Formula	Space group	System	Method	Remark	Result
monoclinic LaScB<sub>2</sub>O<sub>6</sub>	P2<sub>1</sub>, no. 4	(001) slab, against: SiC	band alignment (HSE06, as a correction to r2SCAN)	about 0.7 eV more on a face of like energy	HSE06 hole injection barrier from cubic SiC 1.04 eV; minimum band offset relative to cubic SiC at the most stable surface (HSE06) 1.04 eV
orthorhombic Ta<sub>2</sub>SrO<sub>6</sub>	Pbcn, no. 60	(010) slab, against: SiC	band alignment (HSE06, as a correction to r2SCAN)	about 0.6 eV less on a face of like energy	HSE06 hole injection barrier from cubic SiC 2.02 eV